Calculated properties

- hexagonal NaNb3O5F6 (P6_322): r²SCANh formation enthalpy -3.15 eV atom⁻¹
- trigonal CuSbTeSe (P3m1): HSE06 hybrid DFT formation enthalpy -0.18 eV atom⁻¹
- K2BaMo2O8 (R3m): r²SCAN+rVV10 formation enthalpy -2.53 eV atom⁻¹
- Mg4In3H2 (I4/mmm): DFT (PBEsol) formation enthalpy -0.13 eV atom⁻¹
- orthorhombic Ca2CuN (Cmcm): r2SCAN meta-GGA formation enthalpy -0.56 eV atom⁻¹
- cubic Sc2Mg2O (Fd-3m): r²SCAN+rVV10 formation enthalpy -1.31 eV atom⁻¹
- tetragonal ScMgAu2 (P4/mmm): r2SCAN meta-GGA formation enthalpy -0.75 eV atom⁻¹
- orthorhombic Sr18NiTi8O36 (Fmmm): r2SCAN meta-GGA formation enthalpy -3.22 eV atom⁻¹